Simulation summary

* AgSbAsO6 [C2/c], Mössbauer signal from 121Sb nuclei: r²SCAN Sb Mössbauer shift δ (w.r.t. InSb) 7.71 mm/s, nuclear quadrupole coupling constant of antimony -4.05 mm/s, electric field gradient V_zz at Sb 9.25 ×10²¹ V/m², EFG asymmetry parameter η at the Sb site 0.90
* CuMoSbO6 [P42nm], Mössbauer signal from 121Sb nuclei: r²SCAN Sb Mössbauer shift δ (w.r.t. InSb) 7.48 mm/s, nuclear quadrupole coupling constant of antimony 4.45 mm/s, electric field gradient V_zz at Sb -10.2 ×10²¹ V/m², EFG asymmetry parameter η at the Sb site 0.57
* Pd9Au2Sb [P4/mmm], Mössbauer signal from 121Sb nuclei: r²SCAN Sb Mössbauer shift δ (w.r.t. InSb) 1.12 mm/s, nuclear quadrupole coupling constant of antimony 1.77 mm/s, electric field gradient V_zz at Sb -4.04 ×10²¹ V/m², EFG asymmetry parameter η at the Sb site 0.00
* langasite-type La3Zn3Ge2SbO14, Mössbauer signal from 121Sb nuclei: r²SCAN Sb Mössbauer shift δ (w.r.t. InSb) 7.96 mm/s, nuclear quadrupole coupling constant of antimony 0.67 mm/s, electric field gradient V_zz at Sb -1.53 ×10²¹ V/m², EFG asymmetry parameter η at the Sb site 0.00
* Y5AuSb2 [Pnma], 121Sb Mössbauer spectrum: r2SCAN+rVV10 Sb Mössbauer shift δ (w.r.t. InSb) 1.76 mm/s, nuclear quadrupole coupling constant of antimony 2.11 mm/s, electric field gradient V_zz at Sb -4.82 ×10²¹ V/m², EFG asymmetry parameter η at the Sb site 0.89
* Ce2SbO2 [I4/mmm], Mössbauer signal from 121Sb nuclei: r²SCAN Sb Mössbauer shift δ (w.r.t. InSb) 0.43 mm/s, nuclear quadrupole coupling constant of antimony 6.91 mm/s, electric field gradient V_zz at Sb -15.8 ×10²¹ V/m², EFG asymmetry parameter η at the Sb site 0.90
* Sr3Sn4Sb [I4/mcm], Mössbauer signal from 121Sb nuclei: r²SCAN Sb Mössbauer shift δ (w.r.t. InSb) 0.47 mm/s, nuclear quadrupole coupling constant of antimony -1.41 mm/s, electric field gradient V_zz at Sb 3.22 ×10²¹ V/m², EFG asymmetry parameter η at the Sb site 0.00
* Zr5Sb3As [P63/mcm], 121Sb Mössbauer spectrum: r²SCAN Sb Mössbauer shift δ (w.r.t. InSb) 1.85 mm/s, nuclear quadrupole coupling constant of antimony -4.51 mm/s, electric field gradient V_zz at Sb 10.3 ×10²¹ V/m², EFG asymmetry parameter η at the Sb site 0.13